DFT results

At the r2SCAN+rVV10 level, Ga-doped wurtzite Al0.75Sc0.25N with Ga on 16.7% of cation sites (relaxed lattice parameters and positions (zero stress), one Al28Sc12Ga8N48 SQS, no configurational averaging) (remark: the same calculation in HSE06 missed its lab check) shows a calculated electronic band gap (counting any defect levels) of 3.93 eV. At the r2SCAN+rVV10 level, non-polar orthorhombic (Pbcn) Hf0.5Zr0.5O2 with In on 3.12% of the cation sites and Ta on 3.12% of the cation sites (stress-free, one quasi-random Hf15Zr15InTaO64 cell) (remark: not checked against measurements) shows a calculated electronic band gap (counting any defect levels) of 4.75 eV. According to HSE06 on r2SCAN+rVV10 geometries, polar orthorhombic (Pca21) HfO2 with Gd on 6.25% of the cation sites and Ta on 6.25% of the cation sites (stress-free, one quasi-random Hf28Gd2Ta2O64 cell, lowest unconstrained path found for polarization reversal in 32 formula units) (remark: 4f levels left out) has a calculated electronic band gap (at the transition state) of 5.28 eV. According to LDA, (Ca, Si) co-doped layered hexagonal AlN with 8.33% Ca and 8.33% Si on the cation sites, layers held flat (lattice-matched in plane to wurtzite (0001), biaxially strained by +2%, one SQS supercell (Al40Ca4Si4N48)) (remark: the same calculation in HSE06 missed its lab check) has a calculated electronic band gap (counting any defect levels) of 3.10 eV. According to rev-vdW-DF2, a stack of MoS2, MoS2 and WS2 (bottom to top) in AbA CaC BcB stacking (sites lettered from the bottom, anions in capitals, strained to a common lattice) (remark: not checked against measurements) has a calculated electronic band gap of 1.11 eV. At the HSE06 on r2SCAN+rVV10 geometries level, an antiparallel-stacked ZrSe2 bilayer in the AbC AcB configuration (under -4% biaxial strain, stacking listed bottom to top, anions in uppercase) (remark: not checked against measurements) shows a calculated electronic band gap of 0.49 eV. At the HSE06 on r2SCAN+rVV10 geometries level, Mg/Si co-substituted wurtzite GaN with cation-site fractions of 16.7% Mg and 16.7% Si (film orientation (0001), -2% biaxial strain, Ga32Mg8Si8N48 simulation cell, one quasi-random structure) (remark: this method missed its lab check) shows a calculated electronic band gap (counting any defect levels) of 3.10 eV. At the r2SCAN+rVV10 level, polar o-Hf0.5Zr0.5O2 co-doped with cation-site Gd (6.25%) and anion-site F (3.12%) (relaxed lattice parameters and positions (zero stress), one Hf15Zr15Gd2O62F2 SQS, no configurational averaging) (remark: not checked against measurements; 4f levels left out) shows a calculated electronic band gap (counting any defect levels) of 4.57 eV. At the HSE06 on r2SCAN+rVV10 geometries level, Mg-substituted polar orthorhombic Hf0.5Zr0.5O2 with Mg on 3.12% of cation sites and 1.56% of the O sites vacant to compensate it (film orientation (001), +1% biaxial strain, Zr16Hf15MgO63 simulation cell, one quasi-random structure) (remark: not checked against measurements) shows a calculated electronic band gap (counting any defect levels) of 5.23 eV. At the r2SCAN+rVV10 level, HfO2:Er (6.25 cat%) in the monoclinic P21/c phase with compensating V_O on 1.56% of sites (epitaxially strained to the (111) plane of the polar phase at 0% biaxial strain, in its own lowest-energy orientation, single Hf30Er2O63 SQS) (remark: not checked against measurements; the monoclinic phase is strongly distorted; 4f levels left out) shows a calculated electronic band gap (counting any defect levels) of 4.39 eV. According to HSE06 on r2SCAN+rVV10 geometries, t-phase ZrO2 (space group P42/nmc) with 6.25 cation% Y and 6.25 cation% Nb (epitaxially strained to the (001) plane of the polar phase at 0% biaxial strain, in its own lowest-energy orientation, single Zr28Y2Nb2O64 SQS) (remark: not checked against measurements) has a calculated electronic band gap (counting any defect levels) of 4.87 eV. At the LDA level, monoclinic Hf0.5Zr0.5O2 (P21/c) (epitaxially strained to the (001) plane of the polar phase at -3% biaxial strain, in its own lowest-energy orientation, single Hf16Zr16O64 SQS) (remark: not checked against measurements) shows a calculated electronic band gap of 3.70 eV.